{"compound": "wurtzite CdSe", "system": "+1.5% biaxial (0001) strain at constant perpendicular cell length", "method": "vdW-DF-C09", "elastic strain energy [meV atom⁻¹]": 4.877, "half-trace of the in-plane stress tensor (compression negative) [GPa]": 1.714}
{"compound": "SnGe8Si", "space_group": "Cm", "system": "+3% biaxial strain in the (001) plane", "method": "PBEsol", "elastic strain energy [meV atom⁻¹]": 16.39, "half-trace of the in-plane stress tensor (compression negative) [GPa]": 3.580}
{"compound": "Cd2ZnS2Se", "space_group": "I-4m2", "system": "(001) biaxial strain, ε = -1%", "method": "WC", "elastic strain energy [meV atom⁻¹]": 0.904, "half-trace of the in-plane stress tensor (compression negative) [GPa]": -0.585}
{"compound": "ScSbSe2Te", "system": "sheet, +2% biaxial strain in its plane", "method": "MACE-MPA-0 (machine-learned potential)", "elastic strain energy [meV atom⁻¹]": 6.010, "average in-plane stress (tensile positive) [N/m]": 1.620}
{"compound": "CaBe2CS", "space_group": "P3m1", "system": "+3.6% biaxial strain in the (0001) plane", "method": "revPBE", "elastic strain energy [meV atom⁻¹]": 19.74, "half-trace of the in-plane stress tensor (compression negative) [GPa]": 6.474}
{"compound": "SnGe2Se2Te", "space_group": "P3m1", "system": "-0.75% uniaxial strain parallel to [11-20]", "method": "PBE", "elastic strain energy [meV atom⁻¹]": 0.292, "longitudinal stress in uniaxial tension (+) or compression (−) [GPa]": -0.440}
{"compound": "Ge2As2Te5", "space_group": "P-3m1", "system": "(0001) biaxial strain, ε = +2.4%", "method": "LDA", "elastic strain energy [meV atom⁻¹]": 8.661, "half-trace of the in-plane stress tensor (compression negative) [GPa]": 2.211}
{"compound": "Ti2S3O", "space_group": "Amm2", "system": "+1.6% uniaxial strain parallel to [010]", "method": "PET-OMat-S (machine-learned potential)", "elastic strain energy [meV atom⁻¹]": 2.551, "longitudinal stress in uniaxial tension (+) or compression (−) [GPa]": 2.909}
{"compound": "TiTaGe2", "space_group": "Pmm2", "system": "(100) biaxial strain, ε = +2%", "method": "PBEsol", "remark": "doubtful", "elastic strain energy [meV atom⁻¹]": 8.844}
{"compound": "Sc4InN5", "space_group": "C2/m", "system": "+1.6% uniaxial strain parallel to [001]", "method": "PET-OMat-S+D3(BJ) (machine-learned potential)", "elastic strain energy [meV atom⁻¹]": 3.199, "longitudinal stress in uniaxial tension (+) or compression (−) [GPa]": 5.568}
{"compound": "SnBi4Te7", "space_group": "P-3m1", "system": "-0.75% biaxial strain in the (0001) plane", "method": "rev-vdW-DF2", "elastic strain energy [meV atom⁻¹]": 0.748, "half-trace of the in-plane stress tensor (compression negative) [GPa]": -0.470}
{"compound": "TiWTaC3", "space_group": "P3m1", "system": "-1.5% biaxial (0001) strain at constant perpendicular cell length", "method": "PET-MAD-S 1.6 (machine-learned potential)", "elastic strain energy [meV atom⁻¹]": 9.088, "half-trace of the in-plane stress tensor (compression negative) [GPa]": -9.551}
{"compound": "Pb5SSe4", "space_group": "I4/mmm", "system": "-0.75% biaxial strain in the (110) plane", "method": "PBE", "elastic strain energy [meV atom⁻¹]": 1.390, "half-trace of the in-plane stress tensor (compression negative) [GPa]": -1.017}
{"compound": "Ba3FeN3", "space_group": "P6_3/m", "system": "(0001) biaxial strain, ε = -1.5%", "method": "MACE-MPA-0 (machine-learned potential)", "elastic strain energy [meV atom⁻¹]": 2.675, "half-trace of the in-plane stress tensor (compression negative) [GPa]": -1.290}
{"compound": "Ta2O5", "space_group": "Cmmm", "system": "+3% uniaxial strain parallel to [100]", "method": "SevenNet-0 (machine-learned potential)", "elastic strain energy [meV atom⁻¹]": 9.064, "longitudinal stress in uniaxial tension (+) or compression (−) [GPa]": 6.903}
{"compound": "hexagonal close-packed Ru", "system": "+3.38% shear, axes [0001] and [1-100]", "method": "MACE-MPA-0 (machine-learned potential)", "elastic strain energy [meV atom⁻¹]": 9.253, "stress in shear [GPa]": 6.273}
{"compound": "PbHfO3", "space_group": "Pbam", "system": "-1% uniaxial strain along [010]", "method": "CHGNet 0.3.0 (machine-learned potential)", "elastic strain energy [meV atom⁻¹]": 0.716, "longitudinal stress in uniaxial tension (+) or compression (−) [GPa]": -1.591}
{"compound": "CuPt-ordered GaAlAs2", "space_group": "R3m", "system": "+1.2% uniaxial strain parallel to [0001]", "method": "PBE", "elastic strain energy [meV atom⁻¹]": 1.223, "longitudinal stress in uniaxial tension (+) or compression (−) [GPa]": 1.435}
{"compound": "Fe3PtNi8", "space_group": "Pmmm", "system": "(100) biaxial strain, ε = +1.5%", "method": "PET-OMat-S (machine-learned potential)", "elastic strain energy [meV atom⁻¹]": 3.700, "half-trace of the in-plane stress tensor (compression negative) [GPa]": 3.329}
{"compound": "SiC3", "space_group": "R3m", "system": "+1.5% biaxial (0001) strain at constant perpendicular cell length", "method": "MEAM (force field)", "elastic strain energy [meV atom⁻¹]": 6.323, "half-trace of the in-plane stress tensor (compression negative) [GPa]": 9.021}
{"compound": "Zn5S3SeTe", "space_group": "R3m", "system": "(0001) biaxial strain, ε = -2.4%", "method": "MACE-MPA-0 (machine-learned potential)", "elastic strain energy [meV atom⁻¹]": 9.666, "half-trace of the in-plane stress tensor (compression negative) [GPa]": -2.950}
{"compound": "W4S7Se", "space_group": "P3m1", "system": "+2.4% strain along [1-100], no Poisson relaxation", "method": "PET-OMat-S+D3(BJ) (machine-learned potential)", "elastic strain energy [meV atom⁻¹]": 7.024, "longitudinal stress in uniaxial tension (+) or compression (−) [GPa]": 5.136}
{"compound": "Cu3VSe2S2", "space_group": "Cmm2", "system": "+2.4% biaxial strain in the (010) plane, other dimensions held", "method": "PET-OMAD-S+D3(BJ) (machine-learned potential)", "elastic strain energy [meV atom⁻¹]": 7.473, "half-trace of the in-plane stress tensor (compression negative) [GPa]": 2.537}
{"compound": "FeNi2", "space_group": "Cmmm", "system": "+1.5% biaxial strain in the (100) plane, other dimensions held", "method": "EAM (force field)", "elastic strain energy [meV atom⁻¹]": 8.233, "half-trace of the in-plane stress tensor (compression negative) [GPa]": 7.714}
{"compound": "Ga3AlO6", "space_group": "Cm", "system": "+2% strain along [010], no Poisson relaxation", "method": "PET-OMat-S+D3(BJ) (machine-learned potential)", "elastic strain energy [meV atom⁻¹]": 4.233, "longitudinal stress in uniaxial tension (+) or compression (−) [GPa]": 6.431}
{"compound": "Hf3ZrO8", "space_group": "P-42m", "system": "-2.25% biaxial strain in the (001) plane", "method": "r2SCAN", "remark": "doubtful", "elastic strain energy [meV atom⁻¹]": 21.93}
{"compound": "Sb2Se2Te", "space_group": "R-3m", "system": "(0001) biaxial strain, ε = -2%", "method": "r2SCAN+rVV10", "elastic strain energy [meV atom⁻¹]": 6.715, "half-trace of the in-plane stress tensor (compression negative) [GPa]": -1.883}
{"compound": "cubic perovskite LaAlO3", "system": "(001) biaxial strain, ε = -1%", "method": "optB86b-vdW", "elastic strain energy [meV atom⁻¹]": 2.912, "half-trace of the in-plane stress tensor (compression negative) [GPa]": -4.102}
{"compound": "MnFeCo3Ni3", "space_group": "P-4m2", "system": "(001) biaxial strain, ε = -1%", "method": "SevenNet-0 (machine-learned potential)", "elastic strain energy [meV atom⁻¹]": 0.873, "half-trace of the in-plane stress tensor (compression negative) [GPa]": -1.278}
{"compound": "Ba5Bi3", "space_group": "P6_3/mcm", "system": "+2% strain along [1-100], no Poisson relaxation", "method": "PBEsol", "elastic strain energy [meV atom⁻¹]": 3.181, "longitudinal stress in uniaxial tension (+) or compression (−) [GPa]": 1.094}
{"compound": "GaAlO3", "space_group": "Cm", "system": "(100) biaxial strain, ε = -2.4%", "method": "PBEsol", "elastic strain energy [meV atom⁻¹]": 10.47, "half-trace of the in-plane stress tensor (compression negative) [GPa]": -6.944}
{"compound": "Ni3Sn2Sb2", "space_group": "Cm", "system": "+2% biaxial strain in the (001) plane", "method": "SevenNet-0 (machine-learned potential)", "elastic strain energy [meV atom⁻¹]": 3.282, "half-trace of the in-plane stress tensor (compression negative) [GPa]": 1.466}